Calculated properties

Formula	Symmetry	Case	Theory	Remark	Overall reaction energy per atom removed [eV]
(10-14) surface of MnCl2	-	reaction Mn* + 2 Cl* + 2 CF3COOH(g) → Mn vacancy + Mn(CF3COO)2(g) + 2 HCl(g) at a top Mn atom (originally bonded to 5 Cl), 1.58 nm² cell	ωB97M-V//r2SCAN+rVV10	r2SCAN+rVV10 missed its lab check on which materials etch	3.34
bulk crystalline ZrF4	C2/c	etch reaction ZrF4(s) + 2 N2H4(g) → ZrF4(N2H4)2(g)	rev-vdW-DF2//r2SCAN+rVV10	only r2SCAN+rVV10 has a lab check's verdict	-0.08
(01-12) surface of InF3	-	reaction In* + 3 F* + 2 Hdmae(g) → In vacancy + InF(dmae)2(g) + 2 HF(g) (dmae = 2-dimethylaminoethoxide) at a top In atom (originally bonded to 6 F), 1.17 nm² cell	ωB97M-V//r2SCAN+rVV10	r2SCAN+rVV10 missed its lab check on which materials etch	3.54
bulk crystalline ZnF2	P42/mnm	etch reaction ZnF2(s) + 2 H2O(g) → Zn(OH)2(g) + 2 HF(g)	rev-vdW-DF2//r2SCAN+rVV10	only r2SCAN+rVV10 has a lab check's verdict	2.73
fluorine-terminated m-ZrO2(-111) with a F surface density of 18.0 nm⁻²	-	reaction Zr* + 4 F* + 4 HCl(g) → Zr vacancy + ZrCl4(g) + 4 HF(g) at a top Zr atom (originally bonded to 6 F; already out on the surface, 6.4 Å from its lattice site), in a rebuilt form of the surface, 1.33 nm² cell	rev-vdW-DF2//r2SCAN+rVV10	r2SCAN+rVV10 missed its lab check on which materials etch; the surface has many rebuilt forms, and lower ones may exist; the surface is metastable, as it has a lower form	2.90
(001) surface of CuCl2	-	reaction Cu* + 2 Cl* + CH3SH(g) → Cu vacancy + CuCl(SCH3)(g) + HCl(g) at a top Cu atom (originally bonded to 4 Cl), 1.67 nm² cell	HSE06-D3(BJ)//r2SCAN+rVV10	r2SCAN+rVV10 missed its lab check on which materials etch; a lower magnetic state may exist; its electronic state is in doubt	3.55
bulk LaCl3	P63/m	etch reaction LaCl3(s) + 2 HI(g) → LaClI2(g) + 2 HCl(g)	r2SCAN+rVV10	-	3.53
GaF3(01-12) with one added GaF3 unit	-	reaction Ga* + 3 F* + 2 SiBr4(g) → GaFBr2(g) + 2 SiFBr3(g) at the added Ga atom (originally bonded to 6 F), 2.01 nm² cell	ωB97M-V//r2SCAN+rVV10	r2SCAN+rVV10 missed its lab check on which materials etch	0.63
HfF4(100) with one added HfF4 unit	-	reaction Hf* + 4 F* + 2 H(Me2amd)(g) → HfF2(Me2amd)2(g) + 2 HF(g) (Me2amd = N,N'-dimethylacetamidinate) at the added Hf atom (originally bonded to 6 F), 1.52 nm² cell	rev-vdW-DF2//r2SCAN+rVV10	r2SCAN+rVV10 missed its lab check on which materials etch	2.10
chlorinated (-111)-oriented slab of monoclinic HfO2 with 9.2 × 10¹⁴ chlorine atoms per cm²	-	reaction Hf* + 4 Cl* + 3 iPrOH(g) → Hf vacancy + HfCl(OiPr)3(g) + 3 HCl(g) at a top Hf atom (originally bonded to 4 O and 3 Cl), 1.31 nm² cell	r2SCAN+rVV10	this method missed its lab check on which materials etch; includes the strain of a crowded layer; may include a rearrangement of the surface	2.04
AgCl(100)	-	reaction Ag* + Cl* + Hhfac(g) → Ag vacancy + Ag(hfac)(g) + HCl(g) at a top Ag atom (originally bonded to 4 Cl), 1.81 nm² cell	RPBE//r2SCAN+rVV10	r2SCAN+rVV10 missed its lab check on which materials etch; the whole slab distorted, so it may not be the real surface	1.46
Ni bulk crystal	Fm-3m	etch reaction Ni(s) + 2 HCl(g) + pyridine(g) → NiCl2(py)(g) + H2(g) (py = pyridine)	RPBE//r2SCAN+rVV10	only r2SCAN+rVV10 has a lab check's verdict	0.05
bulk crystalline CdF2	Fm-3m	etch reaction CdF2(s) + CO(g) → CdF2(CO)(g)	rev-vdW-DF2//r2SCAN+rVV10	only r2SCAN+rVV10 has a lab check's verdict	2.36
β-PbF2(111) surface	-	reaction Pb* + 2 F* + Zn(C2H5)2(g) → Pb vacancy + PbF(C2H5)(g) + ZnF(C2H5)(g) at a top Pb atom (originally bonded to 7 F), 1.35 nm² cell	ωB97M-V//r2SCAN+rVV10	r2SCAN+rVV10 missed its lab check on which materials etch; may include a rearrangement of the surface; the vacancy's form may be peculiar to r2SCAN+rVV10	3.19
bulk crystalline SrF2	Fm-3m	etch reaction SrF2(s) + 2 C2H6(g) → Sr(C2H5)2(g) + 2 HF(g)	rev-vdW-DF2//r2SCAN+rVV10	only r2SCAN+rVV10 has a lab check's verdict	9.87
bulk crystalline ScF3	Pm-3m	etch reaction ScF3(s) + 3 Hacnac(g) → Sc(acnac)3(g) + 3 HF(g) (acnac = 4-iminopent-2-en-2-olate)	HSE06-D3(BJ)//r2SCAN+rVV10	only r2SCAN+rVV10 has a lab check's verdict	3.26